Computed values

formula & space group & system & method & remark & result \\
\hline
Co2AlGe & Fm-3m & point defect Al(Co) (q = 0), supercell of 32 atoms & r2SCAN & doubtful & net μ_spin per cell 10.35 μ_B \\
Cu2Ti3O8 & C2/m & point defect Nb(Ti) (site 1 of 2), substitution level 1/6 & r²SCAN+D3(BJ)-ATM & not the ground state & net μ_spin per cell 3 μ_B; largest atomic spin magnetic moment 0.582 μ_B \\
MoWO6 & P4mm & vanadium atom occupying a W lattice site, substitution level 1/4 & r2SCAN & doubtful & net μ_spin per cell 0.111 μ_B; largest atomic spin magnetic moment 0.014 μ_B \\
ZnAl2O4 spinel & Fd-3m & Co substituting for Zn, 1 in 4 & r2SCAN & - & net μ_spin per cell 3 μ_B; largest atomic spin magnetic moment 2.528 μ_B \\
InGa3Al2N6 & P3m1 & neutral N vacancy (site 4 of 6), 36-atom cell & PBEsol & doubtful & net μ_spin per cell 0.123 μ_B; largest atomic spin magnetic moment 0.014 μ_B \\
MgBi2F12 & P-1 & O substituting for F (site 4 of 6), 1 in 24 & r²SCAN+D3(BJ)-ATM & - & net μ_spin per cell 1 μ_B; largest atomic spin magnetic moment 0.910 μ_B \\
CaCrP2O7 & P-1 & point defect Ca(Cr) (q = 0), supercell of 44 atoms & PBEsol & not the ground state & net μ_spin per cell 12 μ_B; largest atomic spin magnetic moment 3.187 μ_B \\
Bi3SbS3Te3 & Cm & point defect P(S) (next to 3 Bi), substitution level 1/9 & LDA & doubtful & net μ_spin per cell 0.000 μ_B; largest atomic spin magnetic moment 0.000 μ_B \\
InTaO4 & C2/m & Hf substituting for Ta, 1 in 6 & WC & - & net μ_spin per cell 1 μ_B; largest atomic spin magnetic moment 0.671 μ_B \\
HCrO2 & Pc & Ni substituting for Cr, 1 in 12 & LDA & doubtful: the moment doesn't fit the electron count, so bands are partly filled on this k-mesh & net μ_spin per cell 1.327 μ_B; largest atomic spin magnetic moment 2.659 μ_B \\
wurtz-stannite Ag2CdSiS4 & - & point defect Co(Cd), substitution level 1/4 & AK13 & - & net μ_spin per cell 2.994 μ_B; largest atomic spin magnetic moment 2.517 μ_B \\
Ba2CaF6 & Immm & point defect Cs(Ba), substitution level 1/8 & r²SCAN+D3(BJ)-ATM & - & net μ_spin per cell 1 μ_B; largest atomic spin magnetic moment 0.152 μ_B \\
Hf4SSe7 & Pm & point defect Nb(Hf) (site 3 of 4), substitution level 1/8 & HSE06+D3(BJ) & doubtful & net μ_spin per cell 1 μ_B; largest atomic spin magnetic moment 0.696 μ_B \\
Ba2SrB2O6 & R-3m & point defect Y(Sr), substitution level 1/4 & r2SCAN & doubtful & net μ_spin per cell 0.411 μ_B; largest atomic spin magnetic moment 0.016 μ_B \\
Mg4STe3 & Pmn2_1 & point defect Sb(S), substitution level 1/4 & PBEsol & - & net μ_spin per cell 1 μ_B; largest atomic spin magnetic moment 0.312 μ_B \\
LiTlPb2O6 & R3 & point defect In(Pb) (site 2 of 2), substitution level 1/8 & M11 & - & net μ_spin per cell 1 μ_B \\
Si3C & R3 & B substituting for C (site 3 of 3), 1 in 12 & HSE06 & doubtful & net μ_spin per cell 0.500 μ_B; largest atomic spin magnetic moment 0.041 μ_B \\
CsFeMo2O8 & P-3m1 & point defect Va(Mo) (q = 0), supercell of 36 atoms & SOGGA & not the ground state & net μ_spin per cell 11 μ_B; largest atomic spin magnetic moment 3.883 μ_B \\
Sr3Fe3Si2NbO14 & P321 & Sb substituting for Si, 1 in 6 & r²SCAN+rVV10 & not the ground state & net μ_spin per cell 44 μ_B; largest atomic spin magnetic moment 3.872 μ_B \\
CuBC4N4 & P-43m & Zn substituting for C, 1 in 16 & PBEsol & - & net μ_spin per cell 2 μ_B; largest atomic spin magnetic moment 1.022 μ_B \\
RbIO3 & Pmn2_1 & point defect P(O) (2-fold site), substitution level 1/24 & r²SCAN+D3(BJ)-ATM & - & net μ_spin per cell 1 μ_B; largest atomic spin magnetic moment 0.496 μ_B \\
rock-salt SnTe & - & point defect Ta(Sn), substitution level 1/16 & mBEEF & - & net μ_spin per cell 3.001 μ_B; largest atomic spin magnetic moment 1.709 μ_B \\
BaH5O3Cl & P4/nmm & point defect Y(Ba), substitution level 1/4 & r²SCAN+rVV10 & - & net μ_spin per cell 0.949 μ_B; largest atomic spin magnetic moment 0.360 μ_B \\
8H-ZnS & P63mc & I substituting for S (site 4 of 4), 12.5% I & r2SCAN & doubtful: the moment doesn't fit the electron count, so bands are partly filled on this k-mesh & net μ_spin per cell 0.817 μ_B; largest atomic spin magnetic moment 0.209 μ_B \\